| compound | space group | system | theory | remark | result | measured |
|---|---|---|---|---|---|---|
| Ag2InGe | Fm-3m | - | PET-OMat-S (machine-learned potential) | - | lowest zone-center optical phonon frequency (negative if imaginary) 54.74 1/cm | - |
| Ga<sub>5</sub>InN<sub>6</sub> | P3m1 | - | LDA | - | calculated E<sub>g</sub> 1.01 eV | - |
| Cd<sub>5</sub>HgS<sub>5</sub>Se | P31m | - | PET-OMat-S (machine-learned potential) | - | mean atomic volume 26.9 Å³ per atom | - |
| half-Heusler MgCuSb | F-43m | - | PBE | - | DOS within ~0.2 eV of E<sub>F</sub> 0.152 states/eV per atom; mean Fermi velocity ⟨v<sub>F</sub>⟩ 6.606 10⁵ m/s | - |
| AgF<sub>6</sub>PdRb<sub>2</sub> | I4/mmm | -2% strain applied along the [001] axis | r2SCAN | - | calculated E<sub>g</sub> 0.00 eV | - |
| Cd<sub>2</sub>HgSTe<sub>2</sub> | P3m1 | - | PET-OMat-S (machine-learned potential) | - | lowest zone-center optical phonon frequency (negative if imaginary) 22.16 1/cm | - |
| MgO<sub>4</sub>W | I4<sub>1</sub>/amd | - | TPSS | - | hole conductivity effective mass (directional harmonic mean) 3.132 m_0 | - |
| beta-NaFeO2-type GeN<sub>2</sub>Zn | - | +2.4% biaxial (010) strain at constant perpendicular cell length | PBE | - | average nearest-neighbor distance ⟨d<sub>NN</sub>⟩ 1.943 angstrom; d<sub>min</sub>(N–first shell) 1.893 angstrom; longest N bond length in the first coordination shell 2.118 angstrom | - |
| Cr3TaNb2C6 | P-6 | - | PET-OMat-S (machine-learned potential) | - | ΔE<sub>f</sub> 0.13 eV atom⁻¹ | - |
| HfS<sub>8</sub>Zr<sub>3</sub> | Pmmm | - | PBE | - | mean atomic volume 20.4 Å³ per atom | - |
| AlCuO<sub>6</sub>Ti<sub>2</sub> | R3 | - | r2SCAN | - | lowest zone-center optical phonon frequency (negative if imaginary) 84.99 1/cm | - |
| BiAsCr2O6 | R3 | - | rVV10+U | - | CBM effective mass 1.15 m_0 | - |
| C<sub>4</sub>GeSi<sub>5</sub> | R3m | - | PBEsol | doubtful | DOS within ~0.2 eV of E<sub>F</sub> 0.127 states/eV per atom | - |
| Au2SbBi | P4/mmm | - | SevenNet-l3i5 (machine-learned potential) | without LO-TO splitting | highest phonon wavenumber at q = 0 (without LO–TO splitting) 148 1/cm | - |
| InNi<sub>2</sub>Sb | P-6m2 | - | r2SCAN | - | DOS within ~0.2 eV of E<sub>F</sub> 0.540 states/eV per atom; mean Fermi velocity ⟨v<sub>F</sub>⟩ 6.323 10⁵ m/s | - |
| Bi<sub>5</sub>GaIn<sub>4</sub> | R3m | (0001) biaxial strain, ε = +0.75% | PET-MAD-S 1.6 (machine-learned potential) | - | mean atomic volume 37.6 Å³ per atom | - |
| InLiSe<sub>2</sub> | P4/mmm | - | PBEsol | doubtful: it includes the strain energy of another functional's geometry | energy relative to the Pna21 phase 113.0 meV atom⁻¹ | - |
| Mo<sub>3</sub>NbW<sub>2</sub> | C2/m | - | PBEsol | - | DOS within ~0.2 eV of E<sub>F</sub> 0.474 states/eV per atom | - |
| IrCuAl2 | P4/mmm | -2% biaxial strain in the (100) plane | PET-OMat-S (machine-learned potential) | - | strain energy E<sub>s</sub> 6.497 meV atom⁻¹; mean biaxial stress (tension positive) -3.379 GPa | - |
| GaInAsSb | P3m1 | -0.75% biaxial strain in the (0001) plane | PET-OMAD-S (machine-learned potential) | - | mean atomic volume 28.1 Å³ per atom | - |
| Hf2ZrNbN4 | Cmmm | - | PET-OMAD-S (machine-learned potential) | - | ΔE<sub>f</sub> -1.76 eV atom⁻¹ | - |
| L10 MnPt | - | - | PBE | doubtful: the run may have ended in a false, metastable or unconverged electronic or spin state | DOS within ~0.4 eV of E<sub>F</sub> 0.525 states/eV per atom; largest atomic spin magnetic moment 3.625 μB | ordered moment = 4.3 μB (tetragonal, for Mn, 290 K) |
| MgMnF4 | Cmmm | +3% uniaxial strain along [010], other dimensions held | HSE06 | - | largest atomic spin magnetic moment 4.653 μB | - |
| H<sub>2</sub>INaO<sub>2</sub> | Cmcm | - | vdW-DF2 | - | mean atomic volume 14.9 Å³ per atom | - |
| Cd<sub>2</sub>HgSeTe<sub>2</sub> | P3m1 | - | PET-OMat-S+D3(BJ) (machine-learned potential) | - | modulus of rigidity (Hill average) 12.88 GPa; E<sub>VRH</sub> 35.06 GPa; single-crystal elastic constant C11 64.41 GPa; single-crystal elastic constant C12 33.68 GPa; single-crystal elastic constant C13 28.86 GPa; single-crystal elastic constant C33 67.44 GPa | - |
| CHf<sub>2</sub>N<sub>6</sub>Zr<sub>5</sub> | Cm | - | PBE | doubtful: it includes the strain energy of another functional's geometry | ΔE<sub>f</sub> -1.69 eV atom⁻¹ | - |
| RuSiTi | Pnma | - | MACE-MPA-0 (machine-learned potential) | doubtful: it relaxed to a cell whose proportions differ from the given one's by over 8% | ΔE<sub>f</sub> -0.82 eV atom⁻¹ | - |
| NiAs-type AsTi | - | initial structure: NiAs type | PBE | - | v<sub>t</sub> (polycrystal) 3.342 km s⁻¹; elastic-constant Debye temperature T<sub>D</sub> 424.0 K | - |
| CsCl-type CsI | - | (110) biaxial strain, ε = -2.4% | SCAN | - | strain energy E<sub>s</sub> 5.052 meV atom⁻¹; mean biaxial stress (tension positive) -0.730 GPa | - |
| Li<sub>2</sub>NbS<sub>7</sub>SrTa | Cmmm | - | PBEsol | - | mass per unit volume 4.229 g/cm³; average nearest-neighbor distance ⟨d<sub>NN</sub>⟩ 2.467 angstrom; cell parameter a 6.857 angstrom; b 20.05 angstrom; unit-cell edge length c 6.852 angstrom; mean distance between the S site and its first-shell neighbors 2.424 angstrom | - |
| zinc-blende BiGa | - | +1.6% strain applied along the [001] axis | PBEsol+D3(BJ) | doubtful: the k-mesh, or the interpolation on it, may be too coarse | DOS within ~0.2 eV of E<sub>F</sub> 0.087 states/eV per atom | - |
| Ba<sub>2</sub>HfO<sub>6</sub>Pb | P4/mmm | - | MACE-MPA-0 (machine-learned potential) | - | B<sub>0</sub> 127 GPa | - |